Computed values

Calculations on the complex formed by substitutional Al on the B site and a vacant N site in h-BN (at the measured lattice, charge 0, spin 1/2, about C2 symmetry, nucleus: B with 2 N at 1.43 Å, with the most spin, mean of 2 alike) with r2SCAN on HSE06 geometries yield a ¹¹B quadrupolar coupling constant CQ of 3.73 MHz and a net spin within the atom's Voronoi cell of 0.339 electrons.